Calculated properties

r2SCAN meta-GGA predicts that an O atom (of a hydroxyl; neighbours Zn at 1.90 Å (which has 4 O), In at 2.34 Å (4 O); H at 0.971 Å; 0.97 Å from the defect) at interstitial H (charge -1; as a hydroxyl; nearest metals Zn at 2.3 Å, Zn at 2.4 Å, In at 2.7 Å, In at 2.7 Å and In at 3.1 Å) in amorphous In-Ga-Zn oxide (In:Ga:Zn = 5:1:6) (remark: such values missed their lab check; a learned potential made the glass; metals trap two of the electrons, and in HSE06 such forms are almost never as stable as charge +1; includes a lasting rearrangement of the glass; the sign means little, as η is near 1) has a ¹⁷O quadrupole coupling C_Q (eQV_zz/h) of 6.30 MHz and a quadrupolar asymmetry parameter ηQ of 0.98.
LAK on r2SCAN geometries predicts that an O atom (bonded to 3 In at 2.11 to 2.13 Å) in a-In2O3 (melt-quench model no. 3, without defects) (remark: such values missed their lab check; a learned potential made the glass) has a ¹⁷O quadrupole coupling C_Q (eQV_zz/h) of 2.39 MHz.
r2SCAN meta-GGA predicts that an O atom (bonded to 4 In; 2.88 Å from the defect) at an O vacancy holding one H (charge +1; as H on metal; the missing O was bonded to 4 In; nearest metals In at 2.0 Å, In at 2.2 Å, In at 2.8 Å, In at 3.0 Å and In at 3.6 Å) in amorphous oxide of In and Zn in the atomic ratio 5:1 (remark: such values missed their lab check; a learned potential made the glass) has a ¹⁷O quadrupole coupling C_Q (eQV_zz/h) of -1.94 MHz and a quadrupolar asymmetry parameter ηQ of 0.17.
LAK on r2SCAN geometries predicts that an O atom (bonded to 3 Ga and 1 Zn; 3.28 Å from the defect) at interstitial H (charge -1; as a hydroxyl; nearest metals In at 2.5 Å, In at 2.7 Å, Ga at 2.9 Å, In at 3.0 Å and Ga at 3.0 Å) in reduced-density amorphous InGaZnO4 (ρ = 5.53 g cm⁻³) (remark: such values missed their lab check; a learned potential made the glass; it may ionize in a larger cell; metals trap two of the electrons, and in HSE06 such forms are almost never as stable as charge +1) has a ¹⁷O quadrupole coupling C_Q (eQV_zz/h) of 3.76 MHz.
LAK on r2SCAN geometries gives an O atom (bonded to 3 Ga; 2.33 Å from the defect) at interstitial H (charge +1; as a hydroxyl; nearest metals Ga at 2.4 Å, Ga at 2.4 Å, Ga at 2.9 Å, Ga at 3.1 Å and Ga at 3.7 Å) in amorphous oxide of Ga and Zn in the atomic ratio 1:1 (remark: such values missed their lab check; a learned potential made the glass) a ¹⁷O quadrupole coupling C_Q (eQV_zz/h) of 4.61 MHz.
r2SCAN with semicore states gives an O atom (bonded to 1 In, 2 Ga and 1 Zn at 1.85 to 2.29 Å) in amorphous In-Ga-Zn oxide (In:Ga:Zn = 2:3:1) (defect-free, quenched sample 2) (remark: such values missed their lab check; a learned potential made the glass) a ¹⁷O quadrupole coupling C_Q (eQV_zz/h) of -2.41 MHz.
LAK on r2SCAN geometries predicts that an O atom (bonded to 3 In and 1 Zn at 1.89 to 2.22 Å) in In-Ga-Zn oxide (amorphous, 2:1:1 metal atomic ratio) (melt-quench model no. 5, without defects) (remark: such values missed their lab check; a learned potential made the glass) has a ¹⁷O quadrupole coupling C_Q (eQV_zz/h) of 1.50 MHz.
LAK on r2SCAN geometries predicts that an O atom (bonded to 2 In and 2 Zn; 3.35 Å from the defect) at interstitial H (charge +1; as a hydroxyl; nearest metals Ga at 2.3 Å, Zn at 2.4 Å, Ga at 2.5 Å, Ga at 2.9 Å and In at 3.3 Å) in In-Ga-Zn oxide (amorphous, 2:1:2 metal atomic ratio) (remark: such values missed their lab check; a learned potential made the glass; includes a lasting rearrangement of the glass) has a ¹⁷O quadrupole coupling C_Q (eQV_zz/h) of -2.27 MHz.
r2SCAN meta-GGA predicts that an O atom (bonded to 4 In; 3.86 Å from the defect) at an O vacancy (charge 0; the missing O was bonded to 2 In and 1 Zn; nearest metals In at 1.7 Å, In at 1.9 Å, Zn at 2.1 Å, In at 3.4 Å and In at 3.5 Å) in amorphous In-Ga-Zn oxide (In:Ga:Zn = 10:1:1) (remark: such values missed their lab check; a learned potential made the glass; it may ionize in a larger cell) has a ¹⁷O quadrupole coupling C_Q (eQV_zz/h) of 1.91 MHz and a quadrupolar asymmetry parameter ηQ of 0.67.
LAK on r2SCAN geometries gives an O atom (bonded to 2 In and 2 Zn; 3.73 Å from the defect) at interstitial H (charge -1; as a hydroxyl; nearest metals Zn at 2.3 Å, Zn at 2.5 Å, In at 2.8 Å, In at 2.8 Å and Zn at 2.9 Å) in In-Ga-Zn oxide (amorphous, 3:1:2 metal atomic ratio) (remark: such values missed their lab check; a learned potential made the glass; it may ionize in a larger cell; metals trap two of the electrons, and in HSE06 such forms are almost never as stable as charge +1) a ¹⁷O quadrupole coupling C_Q (eQV_zz/h) of 1.72 MHz.
r2SCAN meta-GGA gives an O atom (bonded to 1 In and 3 Zn; 3.90 Å from the defect) at interstitial H (charge +1; as a hydroxyl; nearest metals Zn at 2.3 Å, Zn at 2.3 Å, Zn at 2.7 Å, Zn at 2.7 Å and Ga at 2.8 Å) in In-Ga-Zn oxide (amorphous, 2:1:3 metal atomic ratio) (remark: such values missed their lab check; a learned potential made the glass) a ¹⁷O quadrupole coupling C_Q (eQV_zz/h) of -2.18 MHz and a quadrupolar asymmetry parameter ηQ of 0.14.
HSE06 on r2SCAN geometries predicts that an O atom (bonded to 1 In and 2 Ga at 1.84 to 2.22 Å) in amorphous In-Ga-Zn oxide (In:Ga:Zn = 4:1:1) (defect-free, quenched sample 2) (remark: such values missed their lab check; a learned potential made the glass) has a ¹⁷O quadrupole coupling C_Q (eQV_zz/h) of 4.39 MHz.